With MACE-MPA-0 (machine-learned potential), we obtain for a neutral In antisite on the Sb site in ordered InSb0.75P0.25 (space group P-43m, cubic) (32-atom cell, from the pure elements) an E_f of 0.85 eV.
Calculations on a Cl atom occupying an O lattice site (4-fold site) in ordered Sn0.5Si0.5O2 (space group Cmmm, orthorhombic) (1 in 16) with r2SCAN+rVV10 (remark: doubtful: it includes the strain energy of another functional's geometry) yield a substitution energy E_sub of 4.13 eV.